Simulation summary

According to PET-MAD-S 1.6 (machine-learned potential), Li4Au3Cu3Ge2 (space group Cm, No. 8) has a lowest optical phonon at the zone centre (negative if imaginary) of 17.73 cm⁻¹. According to GFN1-xTB (tight binding), AlP (space group P-6m2, No. 187) has a volume of 18 Å³ per atom. At the GGA-PBEsol level, chalcopyrite BeSiN2 shows a static dielectric constant of 9. At the rev-vdW-DF2 level, Pb2Sc2Se5 (space group P-3m1, No. 164) (remark: without LO-TO splitting) shows a highest zone-center phonon frequency of 253 cm⁻¹. At the PET-OMat-S (machine-learned potential) level, LiVSe2 (space group R-3m) shows a lowest optical phonon at the zone centre (negative if imaginary) of 140.3 cm⁻¹. According to GGA-PBEsol, HfZrO4 (space group Pc, No. 7) (-4.5% biaxial strain in the (001) plane, other dimensions held) (remark: doubtful) has a hole mass (harmonic mean over directions) of 1.248 m_e. According to SevenNet-0 (machine-learned potential), RuAg (space group P4/mmm) has a lowest optical phonon at the zone centre (negative if imaginary) of 87.53 cm⁻¹. According to GGA-PBEsol, TiMoSi4 (space group Amm2, No. 38) (-0.8% uniaxial strain along [100]) has a computed band gap of 0.0 eV. According to AM05, SrScCuS3 (space group Cmcm, No. 63) has a hole mass (harmonic mean over directions) of 0.541 m_e. According to revPBE, ZnPb3 (space group P63/mmc, No. 194) has a volume of 29 Å³ per atom. At the PET-MAD-S 1.6+D3(BJ) (machine-learned potential) level, Si6GeC5 (space group P31m, No. 157) (-1.5% uniaxial strain along [11-20]) shows an energy relative to the unstrained cell of 3.047 meV/atom and a uniaxial stress, positive in tension of -5.667 GPa. According to GGA-PBE, Lu2GaAlO6 (space group C2/m, No. 12) has a mean electron effective mass of 0.38 electron masses. According to PET-OMAD-S (machine-learned potential), TaVSe5 (space group I4mm, No. 107) (at 4.5 GPa) has a volume of 31 Å³ per atom. At the SevenNet-0 (machine-learned potential) level, KFeSe2 (space group C2/c, No. 15) (+0.75% biaxial strain in the (001) plane) shows a volume of 29 Å³ per atom. According to GGA-PBEsol, CsNbO3 (space group Amm2) has a computed band gap of 3.6 eV. At the GGA-PBE level, RuRhNiAl3 (space group P4mm) shows a volume of 13 Å³ per atom. According to PET-MAD-S 1.6 (machine-learned potential), TaNbAl6 (space group C2/m) has a formation energy of -0.4 eV per atom. At the GFN1-xTB (tight binding) level, Ru (-0.5% biaxial strain in the (0001) plane) shows an energy relative to the unstrained cell of 0.952 meV/atom and a mean in-plane stress, positive in tension of -2.464 GPa. At the GGA-PBE level, AgAuCu3Al5 (space group Cm, No. 8) shows a density of states within about 0.2 eV of the Fermi level of 0.226 states/eV per atom. At the PBE+D3(BJ) level, MoVS4 (space group P-6m2, No. 187) (+1% uniaxial strain along [1-100]) shows a mean transverse strain of -0.179 %. At the r2SCAN+D3(BJ) level, WMoSe2Te2 (space group P-6m2, No. 187) (-0.75% biaxial strain in the (0001) plane) shows a lattice constant a of 3.390 Å, a lattice constant c of 13.60 Å, a density of 8.498 g/cm³, a mean distance to the nearest neighbour of 2.623 Å, a shortest distance from Se to its first shell of neighbours of 2.547 Å and a longest distance from Se to its first shell of neighbours of 2.547 Å. At the GGA-PBEsol level, Ag2InN2I (space group I-4m2, No. 119) shows a lattice constant a of 4.257 Å, a lattice constant c of 11.41 Å, a density of 7.796 g/cm³, a mean distance to the nearest neighbour of 2.345 Å, a shortest distance from I to its first shell of neighbours of 3.010 Å and a longest distance from I to its first shell of neighbours of 3.010 Å. At the r²SCAN level, Ta2WPtSi4 (space group Pm, No. 6) shows a density of states within about 0.2 eV of the Fermi level of 0.539 states/eV per atom. According to GGA-PBEsol, KNbO3 (space group Pm-3m) (-1.2% uniaxial strain along [111]) has an energy relative to the unstrained cell of 1.492 meV/atom and a uniaxial stress, positive in tension of -2.960 GPa. According to GGA-PBE, CSiO4 (space group P-3m1) has a density of 2.040 g/cm³, a mean distance to the nearest neighbour of 1.468 Å, a lattice constant a of 4.911 Å, a lattice constant c of 8.113 Å and a mean distance from the C site to its 4 nearest neighbours of 1.446 Å. According to GGA-PBEsol, MnCoPtNi5 (space group Immm, No. 71) has a density of 11.04 g/cm³, a mean distance to the nearest neighbour of 2.471 Å, a lattice constant a of 7.097 Å, a lattice constant b of 7.145 Å, a lattice constant c of 7.148 Å and a mean distance from the Co site to its 12 nearest neighbours of 2.509 Å. At the r²SCAN level, Cu3VI6O18 (space group P-1) shows a net magnetic moment of 0.1 μB per atom. At the GGA-PBE level, a freestanding sheet of CoCl2 shows a largest spin moment on one atom of 2.513 μB. At the AM05 level, Al4HfZrC5 (space group R3m, No. 160) (+1.5% uniaxial strain along [11-20], other dimensions held) shows a density of states within about 0.4 eV of the Fermi level of 0.159 states/eV per atom. At the r²SCAN level, AlBNSb (space group Cm) shows a shortest distance from Sb to its first shell of neighbours of 2.229 Å and a longest distance from Sb to its first shell of neighbours of 2.255 Å. At the GGA-PBE level, FePt2Ni9 (space group Cmmm, No. 65) (+1.5% biaxial strain in the (001) plane) shows a density of states within about 0.4 eV of the Fermi level of 1.297 states/eV per atom, a spin polarisation near the Fermi level of -56.84 %, a largest spin moment on one atom of 2.921 μB, an energy relative to the unstrained cell of 3.470 meV/atom and a mean in-plane stress, positive in tension of 3.088 GPa. At the GGA-PBEsol level, Zn4S3Se (space group P3m1) (+1% biaxial strain in the (0001) plane) shows a strain normal to the (0001) plane of -0.622 %.